First-principles data

Q: What does HISS give for selenium substituting for oxygen in monoclinic gallium sesquioxide (on O bonded to 3 Ga at 1.91 Å on average, magnetization 0 μB per cell at charge +4 and 1 μB per cell at charge +3, not the lowest-energy form at charge +4) (remark: it has rearranged away from the named sites; a lower electronic state was found; one charge is never the lowest (negative U); the carrier changes its orbital on the way; such barriers missed their lab check, and real ones can be far lower)?
A: The Marcus capture barrier (electron capture at charge +4) is 0.04 eV.

Task: estimate the HISS result for a pair made of an arsenic vacancy and selenium substituting for arsenic in ZB gallium monoarsenide (μ_tot(q = 0) = 0 μB, μ_tot(q = -1) = 1 μB) (remark: one charge is never the lowest (negative U); the same atoms are lower as another defect; it has rearranged away from the named sites; one vibration describes it poorly; other motions may carry the capture; such barriers missed their lab check, and real ones can be far lower).
Answer: Marcus capture barrier (hole capture at charge -1) 0.01 eV